First-principles data

[r²SCAN+rVV10//rev-vdW-DF2] CCO* dissociation to C2* + O* at the (111) surface of molybdenum (remark: the same calculation in rev-vdW-DF2 missed its lab check): transition-state energy relative to the adsorbed reactant = 0.64 eV
[RPBE//rev-vdW-DF2] the reaction cyclo[CCHCHCHCH]* → CHCHCHCHC* on Ru(10-15): transition-state energy relative to the adsorbed reactant = 0.78 eV
[optB88-vdW//rev-vdW-DF2] IrCl(CO)* dissociation to Ir(CO)* + Cl* at the (111) surface of iridium (remark: the same calculation in rev-vdW-DF2 missed its lab check): transition-state energy relative to the adsorbed reactant = 0.68 eV